compound; space group; system; theory; remark; result
Al2O3 on cation-terminated In0.5Ga0.5As(001); -; "Al atom (bonded to 4 O at 1.75 to 1.79 Å; 1.9 Å from the defect's centre; 3.3 Å into the amorphous Al2O3 from the interface) at an O vacancy (charge 0; 1.7 Å into the amorphous Al2O3 from the interface) in a stack"; r²SCAN ΔSCF on HSE06 geometries; "atoms' shifts narrowly missed their lab check; one small model of the interface; the alloy is an ordered stand-in; includes a wider rearrangement of the stack; its carriers may lie in a trap of the stack's own; the frozen core made Al's shifts 12% off in test molecules"; change in the same atom's Al 2p binding energy on introducing the defect 0.95 eV
non-crystalline Ga-Zn oxide of metal composition Ga:Zn = 2:1; -; "O atom (bonded to 2 Ga and 1 Zn; 3.13 Å from the defect) (the lower in coupling of 2 such) at an O vacancy holding two H (charge +2; as one H on metal and a hydroxyl; the missing O was bonded to 2 Ga and 2 Zn; nearest metals Ga at 1.9 Å, Zn at 1.9 Å, Ga at 2.4 Å, Zn at 2.5 Å and Zn at 3.3 Å)"; HSE06 on r²SCAN geometries; "such values missed their lab check; a learned potential made the glass"; ¹⁷O NMR quadrupolar coupling parameter C_Q 4.83 MHz
Cu(111) (clean surface); -; "surface Cu atom (bonded to 9 Cu, and to Al of the adsorbate; 0.1 Å below the adsorbate-free surface's top heavy atom) beside intact adsorbed AlMeCl2, coverage 1.14 per nm²"; r²SCAN ΔSCF on r²SCAN+rVV10 geometries; its lab check passed, but had no case like this; "Cu 2p3/2 binding energy (referenced to the Fermi level, calibrated to one measured line) 932.94 eV; copper 2p3/2 core-electron binding energy shift (ΔCEBE) from the same level in the substrate 0.14 eV; initial-state Cu 2p3/2 chemical shift referenced to the substrate signal 0.18 eV; final-state contribution to the Cu 2p3/2 core-level shift relative to the substrate peak -0.04 eV"
amorphous phase of In-Ga-Zn-O with 5:1:6 cation stoichiometry; -; O atom (neighbours Zn at 1.86 Å (which has 4 O), Zn at 1.88 Å (4 O), In at 2.03 Å (4 O)), defect-free, quenched sample 5, 1 eV broadening, energy scale calibrated to ZnO's measured peak; r²SCAN with a full core hole; "such values missed their lab check; a learned potential made the glass"; "O K-edge absorption threshold (taken at a cross-section of 0.25 Mb) 531.71 eV; O K-edge XAS intensity-weighted average energy (IWAE, 528–548 eV) 538.61 eV; O K-edge XAS peak position (1st of 2 peaks) 533.8 eV; hν at the 2nd of 2 O K-edge absorption maxima 537.0 eV"
single F atom on free-standing 1L h-BN with a single B vacancy rimmed by 3 substitutional O atoms; -; at the transition state for passing through; HSE06-D3(BJ) on r²SCAN+rVV10 geometries; bonds of the sheet break open; "net spin moment 1 μ_B; theoretical occupied–unoccupied gap at the Brillouin-zone centre (71-atom periodic sheet) 2.49 eV"
interstitial H in a non-crystalline In-Sn-Zn mixed oxide (In:Sn:Zn = 4:1:1 by moles of metal); -; charge +1, as a hydroxyl whose O is bonded to In at 2.10 Å, In at 2.14 Å, with the next O 1.72 Å from H; r²SCAN; "a learned potential made the glass; this method's wavenumbers just missed their lab check"; "harmonic O–H stretch wavenumber 3268 cm^-1; length of the O–H bond 0.986 Å; QB(H) 0.61 e"
reaction HCHO* → HCO* + H* on Ru(0001) precovered with 1.3 DMBD per nm²; -; 1.59 nm² cell, dmbd: 2,3-dimethylbutadiene; harmonic transition-state theory on r²SCAN+rVV10//rev-vdW-DF2; the same calculation in rev-vdW-DF2 missed its lab check on clean surfaces' barriers; "log10 of the forward rate constant in s⁻¹ at 200 °C 13.0; log10 of the forward rate constant in s⁻¹ at 300 °C 13.1; log10 of the forward rate constant in s⁻¹ at 400 °C 13.1"
metathesis reaction SnCl₄ + SiF₄ → SnCl₃F + SiClF₃ in the gas phase; -; -; ωB97X-D3(BJ); -; "R_Sn–Cl (reacting bond in reactant 1) 2.28 Å; Sn–Cl Mayer bond order in the first reactant (reacting bond) 1.04; Hirshfeld partial charge on the Sn atom of the first reactant 0.56 e; bond distance d(Si–F) (reactant 2, reacting bond) 1.57 Å; BO_Mayer(Si–F) of the reacting bond in reactant 2 1.20; q(Si) (Hirshfeld, second reactant) 0.69 e"
substitutionally Ta-doped MgZnO₂ (Pmc21, 6.25% of Mg sites, 1.3×10²¹ cm⁻³); -; ordered alloy, periodic array of neutral dopants, at the undoped r2SCAN lattice, site symmetry 1, no spin-orbit coupling; HSE06 on r²SCAN geometries; "this method missed its lab check; another form is close in energy, and other methods may prefer it"; theoretical doped-minus-undoped band gap difference using the host-like band edges 0.369 eV
purple plague; Fm-3m; isolated [100] nanowire with a diameter of 0.96 nm, made, 24 atoms per repeat, as Al16Au8; RPBE on rescaled r²SCAN geometries; not checked against measurements; "excess energy with respect to bulk at 0 K 0.550 eV atom⁻¹; surface excess energy based on nominal area at 0 K 1.14 J/m2"
amorphous InGaZnO₄ surface with OH at an areal density of 6.9 nm⁻²; -; "Cl atom (in ClHInO; bonded to In; accepting an H bond from O) of the adsorbed product of the step O-InCl2* + H2O → O-InCl(OH)* + HCl (earlier: InCl3 monomer binds at O-H and loses Cl as HCl), coverage 0.86 per nm²"; HSE06 ΔSCF on r²SCAN+rVV10 geometries; "not checked against measurements; one small patch, and a learned potential made the glass; the surface is metastable, as it has a lower form; the product may have lower forms"; Cl 2p3/2 binding energy minus that of Cl bonded to In in gaseous InCl₃ -2.36 eV
Ti5Si3; P63/mcm; Y on Ti's site, the lowest of the inequivalent sites; r²SCAN; not checked against measurements; solution energy of Y relative to bulk Y and bulk Ti 0.92 eV